r2SCAN+rVV10 predicts that tetragonal AgHfPd (space group I4mm) (-0.5% strain applied along the [110] axis) has a DOS within ~0.2 eV of E_F of 0.341 states/eV per atom and an avg. Fermi velocity v_F of 5.666 10⁵ m/s. MS2 gives tetragonal PPd2SnSr (space group I4mm) (under biaxial strain of +2.4% in the (001) plane, other dimensions fixed) a DOS within ~0.2 eV of E_F of 0.440 states/eV per atom. DFT-PBEsol predicts that orthorhombic Mg2SrZn6 (space group Immm) has a DOS within ~0.2 eV of E_F of 0.391 states/eV per atom. DFT (LDA) gives trigonal S4Ta2Te2W (space group P3m1) a DOS within ~0.2 eV of E_F of 0.733 states/eV per atom. DFT (LDA) gives orthorhombic B4Ni2Ta (space group Immm) (at p = 1.5 GPa) a DOS within ~0.2 eV of E_F of 0.388 states/eV per atom. DFT-PBEsol gives tetragonal AgPt6Sc (space group P4/mmm) (biaxial ε_∥ = +1.6%, (001) plane) a DOS within ~0.2 eV of E_F of 0.966 states/eV per atom, an E_strained − E_unstrained of 6.781 meV/atom and a mean in-plane stress (negative in compression) of 4.120 GPa. OFR2 predicts that NbCo2NiSi5 (space group P3m1) (on the lattice of HfCo2NiSi5) has a DOS within ~0.2 eV of E_F of 0.249 states/eV per atom. DFT-r2SCAN gives tetragonal Al5FeMn4 (space group P4/mmm) (remark: doubtful: it relaxed to a cell whose proportions differ from the given one's by over 8%) a DOS within ~0.2 eV of E_F of 0.487 states/eV per atom, a spin polarisation in the vicinity of the Fermi level of -40.06 % and a maximum spin magnetic moment on a single atom of 2.828 μB. DFT (LDA) gives cubic F6HgRb2 (space group Fm-3m) (remark: doubtful: the average over energy may be far from the value at the Fermi level itself, and can even change the other way) a DOS within ~0.2 eV of E_F of 0.947 states/eV per atom. DFT-r2SCAN predicts that Co4Pt5Cu (space group P4/mmm) (+3% biaxial strain in the (001) plane, other dimensions held) has a DOS within ~0.2 eV of E_F of 0.817 states/eV per atom, a spin polarisation in the vicinity of the Fermi level of -62.89 %, a maximum spin magnetic moment on a single atom of 2.259 μB, a m_L (most magnetic element) of 0.111 μB, an E_strained − E_unstrained of 36.72 meV/atom and a mean in-plane stress (negative in compression) of 13.13 GPa. DFT-r2SCAN predicts that Ta3Ru3GeSi2 (space group P-62m) (on the lattice of Hf3Ru3GeSi2) has a DOS within ~0.2 eV of E_F of 0.952 states/eV per atom. DFT-PBEsol predicts that tetragonal AgFe2SbTe4 (space group I-42m) (remark: not the ground state) has a DOS within ~0.2 eV of E_F of 1.027 states/eV per atom, a spin polarisation in the vicinity of the Fermi level of -59.52 %, a VRH shear modulus G of 9.74 GPa, a modulus of elasticity (Hill average) of 27.04 GPa, an elastic tensor component C11 of 50.48 GPa and an elastic tensor component C12 of 35.47 GPa. DFT-HSE06 predicts that orthorhombic CSiTa3 (space group Cmcm) has a DOS within ~0.2 eV of E_F of 0.326 states/eV per atom. DFT-PBEsol predicts that orthorhombic Ag2IrMo2Pt3 (space group Pmm2) (lattice parameters set to Mo2IrCo2Pt3 values) has a DOS within ~0.2 eV of E_F of 0.800 states/eV per atom, a VRH shear modulus G of 120.1 GPa, a modulus of elasticity (Hill average) of 327.1 GPa, a Hill-averaged Poisson ratio of 0.362, a polycrystalline longitudinal sound velocity of 5.597 km/s and a shear sound speed (polycrystalline) of 2.601 km/s. LAK predicts that cubic AlPd3 (space group Pm-3m) has a DOS within ~0.2 eV of E_F of 0.750 states/eV per atom and an avg. Fermi velocity v_F of 3.622 10⁵ m/s. revTPSS gives orthorhombic Cr2GeMo (space group Ama2) a DOS within ~0.2 eV of E_F of 0.704 states/eV per atom. DFT-r2SCAN predicts that rhombohedral Co3MoRuW (space group R3m) has a DOS within ~0.2 eV of E_F of 0.859 states/eV per atom, a spin polarisation in the vicinity of the Fermi level of -21.21 % and a maximum spin magnetic moment on a single atom of 1.676 μB. MVS gives tetragonal AlMg6Sn (space group P4/mmm) (biaxial ε_∥ = +1%, (100) plane) a DOS within ~0.2 eV of E_F of 0.341 states/eV per atom. revTPSS gives MgHfYAg (space group P4mm) a DOS within ~0.2 eV of E_F of 1.080 states/eV per atom and an avg. Fermi velocity v_F of 2.660 10⁵ m/s. BEEF-vdW predicts that orthorhombic CuPPdSSe (space group Cmc21) has a DOS within ~0.2 eV of E_F of 0.323 states/eV per atom. DFT (LDA) gives orthorhombic ClFe2I5 (space group Amm2) a DOS within ~0.2 eV of E_F of 0.964 states/eV per atom, a spin polarisation in the vicinity of the Fermi level of 29.46 % and a maximum spin magnetic moment on a single atom of 3.280 μB. DFT-r2SCAN gives tetragonal CdMnZr2 (space group P4/mmm) (at p = 7.5 GPa) a DOS within ~0.2 eV of E_F of 0.802 states/eV per atom and an avg. Fermi velocity v_F of 3.154 10⁵ m/s. DFT-r2SCAN predicts that L12 CrPt3 has a DOS within ~0.2 eV of E_F of 1.247 states/eV per atom, an avg. Fermi velocity v_F of 3.106 10⁵ m/s, a spin polarisation in the vicinity of the Fermi level of 50.64 %, a VRH shear modulus G of 93.32 GPa, a modulus of elasticity (Hill average) of 247.4 GPa and an elastic tensor component C11 of 340.1 GPa. DFT-PBEsol gives Sr2AuZn (space group P21/m) (-0.75% biaxial strain in the (001) plane) a DOS within ~0.2 eV of E_F of 0.647 states/eV per atom, an E_strained − E_unstrained of 0.433 meV/atom and a mean in-plane stress (negative in compression) of -0.327 GPa.